Simulation summary

1. Hf$_{2}$Fe$_{2}$Ir$_{4}$CoNi$_{3}$Ga$_{4}$ [No. 42]: DFT-r2SCAN (remark: doubtful: it includes the strain energy of another functional's geometry) formation energy -0.49 eV/atom
2. CsUAuTe$_{3}$ [No. 63]: DFT-HSE06 (remark: doubtful: it includes the strain energy of another functional's geometry) formation energy -1.09 eV/atom
3. WTaCo$_{8}$Al$_{2}$ [No. 156]: PET-OMat-S (machine-learned potential) formation energy -0.17 eV/atom
4. Hf$_{2}$N [No. 141]: MS-PBEl formation energy -1.18 eV/atom